Computed values

- ZrSnS₃ in Pnma, absolute temperature 300 K: r2SCAN+rVV10 frequency below which heat is carried (50%) 44 cm-1, frequency below which heat is carried (90%) 135 cm-1